First-principles data

B at the Σ11 (113)[1-10] symmetric tilt grain boundary in fcc Ag, substituting for Ag 2.4 Å from the boundary plane, one solute atom per 0.70 nm² | r²SCAN (remark: this method missed its lab check; the solute relaxes over 1 Å off that site) | energy change on moving the solute from an interstitial site in bulk Ag to the segregation site: 0.57 eV